Calculated properties

Formula; Space group; System; Functional; Remark; Result
wurtzite AlN; P63mc; Re on Al's site, charge -1, spin 5/2, about C3v symmetry, nucleus: Al with 4 N at 1.89 Å, 5.14 Å from the atom with the most spin; r2SCAN on HSE06 geometries; the isotropic part lacks core polarization; "²⁷Al Fermi contact coupling A_iso 2.58 MHz; axial part b of the aluminum-27 hyperfine interaction (A∥ = A_iso + 2b) 0.28 MHz"
gas-phase ligand exchange Ir(hfac)(CO)2 + SiH2Cl2 → IrCl(CO)2 + SiH2ClOC(CF3)(CHC(CF3)(O)); -; hfac: hexafluoroacetylacetonate; ωB97X-D3(BJ); -; "ΔS‡(298 K, 1 bar) relative to separated reactants on the singlet surface -182.1 J/(mol K); ΔE_ZPE (singlet TS minus separated reactants) 2.3 kJ mol⁻¹"
initially clean Si(100)-p(2×2) with buckled dimers after adsorption of 1.7 S atoms per nm²; -; reaction 1/2 S2(g) → S(surface), A = 1.18 nm² per surface cell; HSE06//r2SCAN+rVV10; r2SCAN+rVV10 missed its lab check on metals; "cumulative average reaction energy up to this coverage, starting from zero -2.44 eV; avg. reaction energy, initial coverage 0.8 nm⁻², final coverage as stated -2.44 eV"
cubic cobalt aluminide; No. 221; -; DFT-r2SCAN; -; "Bader charge of Co on the site beside 8 Al and 6 Co -2.04 e; Bader charge of Al on the site beside 8 Co and 6 Al 2.04 e"
clean GaAs(110); -; "surface Ga atom (bonded to 3 As, and to N of the adsorbate; 0.3 Å below the adsorbate-free surface's top heavy atom; one of 2 alike) beside intact adsorbed Hf(NMe2)4, coverage = 0.74/nm2"; r2SCAN ΔSCF on r2SCAN+rVV10 geometries; "its lab check passed, but had no case like this; its calibration, in a metal, may not carry over"; Ga 2p3/2 core-level binding energy (CLBE, from the surface's pre-adsorption vacuum level, aligned to one measured peak) 1121.83 eV
[TaO(C2H4NO2)2(OH)2]⁻ dissolved in water; -; "pentagonal bipyramidal, singlet, ligand bound by 2 amine N and 2 carboxyl O; ligand, in any protonation state: glycinate"; ωB97M-V/SMD//B3LYP-D4 with no outer waters; -; "partial charge on Ta from IAO population analysis 1.83 e; mean intrinsic atomic orbital charge per glycinate ligand -0.42 e; q_IAO(O_oxo) -0.88 e; mean q_IAO per OH ligand -0.56 e; intrinsic atomic orbital (IAO) charge of the most positive hydrogen 0.389 e"
substitutional As on the Ga site near the interface of In0.5Ga0.5As grown pseudomorphically on InP(001); -; 8.1 Å into the In0.5Ga0.5As from interface 1, at a site bonded to 4 As, Fermi level at the VBM of In0.5Ga0.5As, against grey As and α-Ga; HISS; "one site in one model; a hybrid's energy for a metal is a doubtful reference; not checked against measurements"; "E^f (q = +2) 1.53 eV; E^f (q = +1) 1.84 eV; E^f (q = 0) 2.48 eV"
antiparallel bilayer of GaSe-type AlS midway between AbbA BaaB and AbbA CbbC stacking; -; stacking listed bottom to top, anions in uppercase; rev-vdW-DF2; not checked against measurements; "ΔE w.r.t. AbbA BaaB stacking 12.59 meV per unit cell; spacing of the atomic planes bounding the van der Waals gap 3.277 Å"
gas-phase dissociation Y(NMe2)2(OH) → Y(NMe2)(OH) + NMe2; -; -; r2SCAN-D4//ωB97X-D3(BJ); not checked against measurements; ΔE_diss(0 K) 3.25 eV
overall reaction W(CO)6(g) + 12 H2(g) → W(s) + 3 C2H4(g) + 6 H2O(g); -; -; RPBE//rev-vdW-DF2; this method missed its lab check, putting depositions too far uphill; "reaction energy without zero-point or thermal corrections -4.62 eV; Gibbs free energy of reaction at 200 °C and 1 bar partial pressure of each gas -0.87 eV; Gibbs free energy of reaction at 300 °C and 1 bar partial pressure of each gas -0.50 eV; Gibbs free energy of reaction at 400 °C and 1 bar partial pressure of each gas -0.09 eV"
reaction MoCp2Cl2* → MoCp2Cl* + Cl* on Mo(110) precovered with 14.3 Zn per nm²; -; lateral cell area: 1.75 nm²; harmonic transition-state theory on r2SCAN+rVV10//rev-vdW-DF2; "the same calculation in rev-vdW-DF2 missed its lab check on clean surfaces' barriers; may be too fast, as any rise to the separated fragments isn't counted"; "log10 of the forward rate constant in s⁻¹ at 200 °C 13.0; log10 of the forward rate constant in s⁻¹ at 300 °C 13.1; log10 of the forward rate constant in s⁻¹ at 400 °C 13.1; log10 of the reactive sticking coefficient at 300 °C 0.0"
step N2O* → N2* + O* on hfac-precovered Ru(0001) (1.3 hfac/nm²); -; 1.59 nm² cell, hfac: hexafluoroacetylacetonate; r2SCAN+rVV10//rev-vdW-DF2; the same calculation in rev-vdW-DF2 missed its lab check on clean surfaces' barriers; "activation energy from the adsorbed reactant 0.13 eV; E_a of the reverse step, with the products adsorbed apart as the reference 3.30 eV; saddle-point energy with respect to the gaseous reactant -1.29 eV"
a-GaZnO (Ga:Zn = 1:1); -; O atom (bonded to 2 Ga and 1 Zn at 1.82 to 2.03 Å), defect-free, melt-quenched sample 7; LAK on r2SCAN geometries; "such values missed their lab check; a learned potential made the glass"; ¹⁷O C_Q 5.38 MHz
first intermediate in the aqueous oxidation of the Si-H bond of SiF3-H by ClO⁻; -; "3 further explicit waters, etchant at 1 mol/L, multistep oxidation; at this point: adduct"; B3LYP-D4/C-PCM; -; "r(Si–H_leaving) 1.478 Å; Si-O bond length (entering group) 1.815 Å; entering group–reaction centre–leaving group bond angle 81 °"
self-trapped holes (a peroxide at charge +2) in amorphous In-Ga-Zn oxide (In:Ga:Zn = 2:3:1); -; localized within a few Å of an O site at the valence band maximum, originally coordinated by Ga, Zn and In at 1.90, 1.96 and 2.09 Å, respectively; HSE06 (relaxed in HSE06); "a learned potential made the glass; not checked against measurements, and a related check on crystals missed; one site in one model"; effective correlation energy U -1.01 eV
a-InGaO (In:Ga = 1:1); -; "O atom (bonded to 3 Ga; 3.91 Å from the defect) at an O vacancy holding one H (charge +1; as H on metal; the missing O was bonded to 2 In and 2 Ga; nearest metals Ga at 2.1 Å, In at 2.2 Å, Ga at 2.4 Å, In at 2.9 Å and In at 3.4 Å)"; DFT-r2SCAN; "not checked against measurements; a learned potential made the glass; the structure isn't a minimum in HSE06; without the cell's charged background, about 0.2 eV higher per unit of positive charge; with the core hole its sign may differ"; "initial-state contribution to the O 1s binding energy shift from the average over O atoms in the defect-free film 0.32 eV; initial-state O 1s core-level binding energy shift relative to the same atom in the defect-free structure 0.28 eV"